Calculated properties

monoclinic IGZO (InGaZnO4) [P2/m], Si at the Ga position neighboring an In vacancy (Si_Ga–V_In), Ga and Zn ordered in rows, charge -2, on the In site with 6 O at 2.15 to 2.21 Å, atom: O with 1 Zn at 1.89 Å and 2 In at 2.05 to 2.06 Å, 2.4 Å from the defect by HSE06 ΔSCF on r2SCAN geometries (remark: such values missed their lab check) => O 1s core-level shift relative to the same site in the perfect crystal -1.56 eV, O 1s core-level binding energy shift relative to the average over O sites in the perfect crystal -1.80 eV